Calculated properties

| Compound | Symmetry | System | Method | Remark | Result | lab value |
|---|---|---|---|---|---|---|
| YCo₂BGe | - | slab cut parallel to the (100) plane, ~7 Å thick, indexed on the ordered crystal's axes, outermost Co replaced by Ni | HSE06 | - | computed band gap 0.00 eV | - |
| CsRbKCdF5 | Imm2 | - | PBEsol | - | conduction-band effective mass 0.51 m₀ | - |
| Ta5Pt | C2/m | (110) surface, 12.7 Å film | BEEF-vdW | - | electronic DOS in a window of about ±0.2 eV centered on the Fermi energy 0.774 states/eV per atom | - |
| orthorhombic VNi₅ | Cmmm | - | r2SCAN+rVV10 | - | electronic DOS in a window of about ±0.2 eV centered on the Fermi energy 1.063 states/eV per atom | - |
| Ni8ZnSi2 | Immm | - | r2SCAN | - | ΔEf -0.31 eV atom⁻¹ | - |
| NiMoO4 | Cmcm | (110) surface, 4.7 Å film | optB88-vdW | - | computed band gap 0.45 eV | bulk NiMoO4 (C2/m): band gap = 2.0 eV |
| triclinic Pt₄Sn₃GeSe₄ | P1 | - | PET-OMat-S (machine-learned potential) | - | volume 20.9 Å^3/atom | - |
| monoclinic Sc₃HfAl₈ | Cm | point defect V(Al)⁰ (site 4 of 4), 36-atom supercell, referenced to the pure elements | HSE06 | doubtful: it includes the strain energy of another functional's geometry | formation energy E_f 2.19 eV | - |
| monoclinic ScInAlN₃(010) surface | C2/c | 14.0 Å slab | HISS | - | computed lowest direct bandgap 1.106 eV | - |
| Cr3Si | Pm-3n | Mn substituting for Si, 1 in 8 | r2SCAN | - | electronic DOS in a window of about ±0.4 eV centered on the Fermi energy 0.674 states/eV per atom; spin polarization near the Fermi level 1.70 %; net spin magnetization integrated over the cell 2.74 μB; highest spin moment of any atom 2.736 μB | - |
| tetragonal FePt₅Zn₄(110) surface | P4/mmm | 7.9 Å slab | HSE12 | - | work function φ 4.67 eV | - |
| orthorhombic Ba₅Se₄Te | Immm | - | PET-OMAD-S (machine-learned potential) | - | frequency of the lowest Γ-point optical mode (negative values denote imaginary frequencies) 41.14 cm⁻¹ | - |